When CsRb3Na4Se2Te2 (space group I4mm, no. 107) is calculated with LDA (remark: doubtful: it includes the strain energy of another functional's geometry), the mixing enthalpy with respect to P4mm Rb2Na2SeTe and P4mm Cs2Na2SeTe is 0.683 meV atom⁻¹.